Computed values

[r2SCAN+rVV10] unsupported 5-cation-layer (111) slab cleaved from ferroelectric o-Hf0.5Zr0.5O2 (Pca21), polarized along c, alternating planes of hafnium and zirconium, 1 oxygen per 45 Å² of each face exchanged for 2 chlorine apiece (remark: not checked against measurements): energy of the crystal that it was cut from relative to the bulk monoclinic (P21/c) phase = 38.7 meV per cation
[r2SCAN+rVV10] polar orthorhombic (Pca21) Hf0.5Zr0.5O2 with Sc on 6.25% of the cation sites and compensating vacancies on 1.56% of the O sites, (111) film at -3% biaxial strain, one quasi-random Hf15Zr15Sc2O63 cell (remark: not checked against measurements): lattice constant a = 5.169 Å, lattice constant b = 4.986 Å, lattice constant c = 5.037 Å
[optB88-vdW//rev-vdW-DF2] elementary step CH2NCH2* → CH2NCH* + H* at the Al/Co-terminated (110) surface of CoAl (remark: not checked against measurements): reaction energy (each species adsorbed separately) = -0.12 eV
[ωB97M-V/SMD//B3LYP-D4] aqueous cleavage of the Si-O bond of Si-OH at a corner of the cube Si8O12, whose other corners bear H (a cluster model of SiO2) by HF2⁻, extra explicit waters: 3, etchant: 1 M, mechanism: associative (remark: this method missed its lab check): gas-phase electronic part of the Gibbs energy barrier at 25 °C = -68.9 kJ/mol, continuum solvation part of the Gibbs energy barrier at 25 °C = 51.9 kJ/mol, zero-point part of the Gibbs energy barrier at 25 °C = 14.4 kJ/mol, thermal enthalpy part of the Gibbs energy barrier at 25 °C = 1.1 kJ/mol, entropic (-TΔS) part of the Gibbs energy barrier at 25 °C = 55.6 kJ/mol
[HSE06 on r2SCAN geometries] amorphous In-Ga-Zn oxide (In:Ga:Zn = 3:1:2), O atom (bonded to 1 In and 2 Zn; 3.84 Å from the defect) at interstitial H (charge -1; as a hydroxyl; nearest metals Zn at 2.2 Å, In at 2.5 Å, In at 2.7 Å, Ga at 3.3 Å and Ga at 3.3 Å) (remark: such values missed their lab check; a learned potential made the glass; the structure isn't a minimum in HSE06; it may ionize in a larger cell; metals trap two of the electrons, and in HSE06 such forms are almost never as stable as charge +1; includes a lasting rearrangement of the glass): quadrupole coupling C_Q of ¹⁷O = 2.52 MHz
[HSE06 on r2SCAN geometries] InGaZnO4 (amorphous, quench rate = 3 K/ps), Ga atom (bonded to 5 O at 1.87 to 2.05 Å), defect-free quenched configuration #8 (remark: such values missed their lab check; a learned potential made the glass): quadrupole coupling C_Q of ⁷¹Ga = 10.8 MHz
[r2SCAN meta-GGA] amorphous In-Ga-Zn oxide (In:Ga:Zn = 1:4:1), In atom (neighbours O at 2.03, 2.09, 2.10, 2.19 and 2.28 Å; nearest metal Zn at 3.12 Å; 4.41 Å from the defect) at an O vacancy holding two H (charge +1; as H2; the missing O was bonded to 3 Ga; nearest metals Ga at 1.9 Å, Ga at 2.4 Å, Ga at 2.8 Å, Ga at 3.0 Å and Ga at 3.2 Å) (remark: a learned potential made the glass; this form is never the stable one in HSE06): net s spin on the atom (in its PAW sphere) = 0.003 electrons, net p spin on the atom (in its PAW sphere) = 0.002 electrons, net d spin on the atom (in its PAW sphere) = 0.001 electrons
[r2SCAN+rVV10] 4H-SiC(000-1) with single-bilayer steps and hydrogen passivation everywhere but the reaction site, reaction SiCl2(g) → SiCl2* (addition to dangling bonds; the Si atom bridges the two sites) at an atom of a step's edge and the lower terrace's nearest (bare Si and bare C), 2.62 nm² surface cell: length of the new Si-Si bond in the product = 2.53 Å, length of the new Si-C bond in the product = 1.91 Å
[r2SCAN meta-GGA] monoclinic (P21/c) Hf0.5Zr0.5O2 with Sn on 18.8% of the cation sites, stress-free, one quasi-random Hf13Zr13Sn6O64 cell (remark: not checked against measurements): shortest edge of the pseudocubic cell = 5.142 Å, middle edge of the pseudocubic cell = 5.143 Å, longest edge of the pseudocubic cell = 5.374 Å
[r2SCAN+rVV10] zinc-blende InP [F-43m], Si on P's site: unpaired electrons (charge 0) = 1, unpaired electrons (charge -1) = 0.0, local moment on the Si atom (charge 0, in its PAW sphere) = 0.08 μB
[RPBE//rev-vdW-DF2] CH2 adspecies on the Al termination of CuAl2(001) (theta phase) (remark: the same calculation in rev-vdW-DF2 missed its lab check): formation energy (against CH4(g) and H2(g)) = 0.57 eV
[harmonic transition-state theory on RPBE//rev-vdW-DF2] reaction AlH3I* + Cu* → AlH2I* + CuH* on Cu(111): log10 of the backward rate constant in s⁻¹ (300 °C, per site at unit coverages) = 11.5
[PBEsol ΔSCF on r2SCAN geometries] m-HfO2, P incorporated on the O sublattice, charge +1, on the O site with 3 Hf at 2.04 to 2.14 Å, atom: O with 1 P at 1.78 Å and 3 Hf at 2.11 to 2.23 Å, 1.8 Å from the defect (remark: such values missed their lab check): core-level O 1s binding-energy shift (relative to the same site in the perfect crystal) = 1.52 eV, core-level O 1s binding-energy shift (relative to the mean over O's sites in the perfect crystal) = 1.28 eV
[r2SCAN with spin–orbit coupling + Boltzmann transport with a constant mean free path] Ca5Pd6Ge6 [Im-3m], relaxed using the r2SCAN functional (remark: the same calculation in r2SCAN missed its lab check; the mean Hall coefficient's sign depends on the scattering that is assumed): ordinary weak-field Hall coefficient at 295 K (negative if electron-like) = 3.70 ×10⁻¹⁰ m³/C
[LAK on r2SCAN geometries] Ga2O3 (amorphous), Ga atom (bonded to 4 O at 1.79 to 1.91 Å), defect-free quenched configuration #1 (remark: such values missed their lab check; a learned potential made the glass): quadrupole coupling C_Q of ⁷¹Ga = 21.3 MHz
[binary-encounter-Bethe (BEB) theory on Hartree-Fock orbitals with an ωB97M-V threshold] gaseous Mo(NH2)3, name: triamidomolybdenum (remark: not checked against measurements; Hartree-Fock's electronic state may differ from DFT's): electron-impact ionization rate coefficient (Maxwellian electrons, kT = 2 eV) = 5e-16 m³/s, electron-impact ionization rate coefficient (Maxwellian electrons, kT = 3 eV) = 3.5e-15 m³/s, electron-impact ionization rate coefficient (Maxwellian electrons, kT = 5 eV) = 2e-14 m³/s, electron-impact ionization rate coefficient (Maxwellian electrons, kT = 10 eV) = 9.5e-14 m³/s
[transition-state theory on ωB97M-V//r2SCAN+rVV10] OH-terminated amorphous SiO2 (4.1 OH nm⁻²), reaction O-H* + Ti(NMe2)4 → O-Ti(NMe2)3* + HNMe2 (Ti(NMe2)4 = tetrakis(dimethylamido)titanium) at a full inhibitor layer of bis(dimethylamino)dimethylsilane (bound by SiMe2(NMe2)2 + H* → SiC4H12N* + C2H7N; 2.1 per nm²), less one molecule per cell,, lateral cell area 1.45 nm², under 10 Pa of gas (remark: not checked against measurements; one patch of a glass that a learned potential made; the reference layer relaxed to a lower form; the slab has a lower form; with estimated vibrations): log10 of the net rate per site in s⁻¹, ignoring competing reactions (150 °C) = 4.2, log10 of the net rate per site in s⁻¹, ignoring competing reactions (250 °C) = 3.4, log10 of the net rate per site in s⁻¹, ignoring competing reactions (350 °C) = 2.5
[HSE06 on r2SCAN geometries] amorphous InGaO_x (In/Ga = 1/5), H atom (of a hydroxyl; nearest O at 0.978 and 2.04 Å; its O has Ga at 2.07 Å (which has 5 O), In at 2.24 Å (6 O), In at 2.26 Å (6 O)) at interstitial H (charge +1; as a hydroxyl; nearest metals In at 2.4 Å, Ga at 2.5 Å, In at 2.6 Å, Ga at 3.0 Å and Ga at 3.4 Å) (remark: such values missed their lab check, which had only other elements; a learned potential made the glass): quadrupole coupling C_Q of ²H = 0.261 MHz, field-gradient asymmetry η = 0.04
[transition-state theory on optB88-vdW//r2SCAN+rVV10] bare Mo(110), phenol adsorbed, 1.12 nm² cell (remark: not checked against measurements): Arrhenius activation energy of molecular desorption (250 °C) = 2.51 eV, log10 of the rate constant of molecular desorption in s⁻¹ (150 °C) = -11.2, log10 of the rate constant of molecular desorption in s⁻¹ (250 °C) = -5.5, log10 of the rate constant of molecular desorption in s⁻¹ (350 °C) = -1.6, log10 of the rate constant of molecular desorption in s⁻¹ (450 °C) = 1.1
[rev-vdW-DF2] Mo(CO)4 adsorbed on Si-terminated Mo3Si(110) (remark: some starts fell apart, so it may be short-lived): net Bader charge on the adsorbate = -0.19 e, work function change on adsorption (one adsorbate per 1.35 nm²) = 0.48 eV, highest harmonic wavenumber of the adsorbate = 2004 cm-1
[DFT (PBEsol)] H–Si(111) (one Si–H bond per surface Si), band of the antisymmetric C-H stretch of CH3 bonded to N (6 modes per cell) at the reacting site after the step Si-H* + Hf(NEtMe)4 → Si-Hf(NEtMe)3* + HNEtMe, cell area 1.2 nm² (remark: the product may have lower forms): mean length of the stretching bonds = 1.111 Å
[r2SCAN+rVV10] bare C54 TiSi2(001) surface, HfCl4 adsorbed on a full inhibitor layer of butanal (bound by butanal → C4H7O* + H*; 3.8 per nm²), 1.57 nm² supercell (remark: not checked against measurements; the inhibitors move aside, over an unknown barrier; the slab has a lower form): molecular adsorption energy (negative if bound) = -1.66 eV
[r2SCAN meta-GGA] amorphous InZnO_x (In/Zn = 1/5), Zn atom (with a share of the trapped electrons; neighbours O at 1.92 and 2.03 Å; H at 2.01 Å; nearest metal Zn at 2.44 Å; 2.01 Å from the defect) at an O vacancy holding one H (charge -1; as H on metal; the missing O was bonded to 4 Zn; nearest metals Zn at 1.8 Å, Zn at 1.9 Å, Zn at 2.1 Å, Zn at 2.7 Å and Zn at 3.1 Å) (remark: not checked against measurements; a learned potential made the glass; it may ionize in a larger cell; metals trap two of the electrons, and in HSE06 such forms are almost never as stable as charge +1; without the cell's charged background, about 0.2 eV higher per unit of positive charge; with the core hole its sign may differ): initial-state Zn 1s binding-energy shift (relative to its element's mean in the defect-free film) = 1.29 eV, initial-state Zn 1s binding-energy shift (relative to the same atom without the defect) = 1.17 eV
[rev-vdW-DF2//r2SCAN+rVV10] Si0.5Ge0.5(001) 2×1, H-covered, strained to Si, −2.0%, reaction H* + H* → H2(g) (recombinative desorption) at the two atoms of one dimer (Si-H and Si-H), 2.36 nm² surface cell (remark: not checked against measurements; one random arrangement of the alloy): reaction energy (to the separated products) = 1.86 eV, reaction energy (to the adsorbed products, before desorption) = 1.80 eV, desorption energy of the gaseous product = 0.06 eV
[CCSD(T)//ωB97X-D3(BJ)] the gas-phase dissociation 2-C4F6 → CF3CCCF2 + F, parent molecule: hexafluoro-2-butyne (remark: not checked against measurements): bond dissociation energy at 0 K = 5.00 eV
[LAK on r2SCAN geometries] amorphous multicomponent oxide with In, Ga and Zn cations in a mole ratio of 3:1:1, O atom (bonded to 2 In and 1 Ga at 1.82 to 2.18 Å), defect-free quenched configuration #3 (remark: such values missed their lab check; a learned potential made the glass): quadrupole coupling C_Q of ¹⁷O = 3.36 MHz
[transition-state theory on r2SCAN+rVV10] AlN(0001) slab in which three of every four top aluminum atoms carry NH2 and the fourth carries NH3, reaction N-H* + Mo(NtBu)2(NMe2)2 → N-Mo(NtBu)2(NMe2)* + HNMe2 (Mo(NtBu)2(NMe2)2 = bis(tert-butylimido)bis(dimethylamido)molybdenum), lateral cell area 1.00 nm², under 10 Pa of gas (remark: this method missed its lab check on sticking probabilities; a lower path may exist; crowded by its periodic images; the polar slab has an unscreened field): Arrhenius activation energy of the reaction from the adsorbed state (250 °C) = 1.15 eV, log10 of the prefactor of the reaction from the adsorbed state in s⁻¹ (250 °C) = 8.9, log10 of the rate constant of the reaction from the adsorbed state in s⁻¹ (250 °C) = -2.2
[ωB97X-D3(BJ)] gaseous Zr(NEtMe)4, name: tetrakis(ethylmethylamido)zirconium (TEMAZ): Hirshfeld charge on the Zr atom = 0.64 e, least positive Hirshfeld charge on one ethylmethylamido ligand = -0.17 e, most positive Hirshfeld charge on one ethylmethylamido ligand = -0.15 e
[r2SCAN+rVV10] polar o-Hf0.5Zr0.5O2 with 3.12% of the cations replaced by Mg and 1.56% of the O sites left vacant as compensation, film orientation (001), +2% biaxial strain, Zr16Hf15MgO63 simulation cell, one quasi-random structure: volume per cation site = 34.47 Å³, mean polar displacement of the anions from their fluorite sites = 0.249 Å, mean in-plane stress (positive if tensile) = 8.0 GPa
[harmonic transition-state theory on r2SCAN+rVV10//rev-vdW-DF2] AlCl* → Al* + Cl* on Rh(211) (remark: the same calculation in rev-vdW-DF2 missed its lab check on barriers; the slab's lower magnetic state isn't used): log10 of the forward rate constant in s⁻¹ (200 °C) = 7.3, log10 of the forward rate constant in s⁻¹ (300 °C) = 8.1, log10 of the forward rate constant in s⁻¹ (400 °C) = 8.7, log10 of the backward rate constant in s⁻¹ (300 °C, per site at unit coverages) = 8.1, log10 of the reaction probability per collision from the gas (300 °C) = 0.0
[ωB97M-V/SMD//B3LYP-D4] 1st intermediate of aq. In-P cleavage by HBr (InCl2(H2O)-PH2, cluster model for InP), 3 further explicit waters, etchant at 1 mol/L, its parts already together, a path on which the metal first binds the new group; at this point: with the bond whole and a new group other than water on the metal: In-P Wiberg bond order (bond to the leaving group) = 0.87, intrinsic atomic orbital charge on the central In = 0.91 e, intrinsic atomic orbital charge on the leaving P = -0.24 e, In-Br Wiberg bond order (new bond) = 0.73
[DFT (PBEsol)] C substituting for Si at the coincidence interface of B20 CoSi(001) with Ti-terminated TiN(111), one solute atom per 1.15 nm², matched at 6:15 surface cells, rotated by 0°, TiN strained by 1.5% and -2.4% (remark: the same calculation in r2SCAN missed its lab check; an idealized interface, with no sites tried inside the TiN; the interface was relaxed in a higher electronic state; the conductor would break within itself first): Rice-Wang change in the work of separation per solute atom (negative if embrittling) (solute on the TiN fracture surface) = 1.15 eV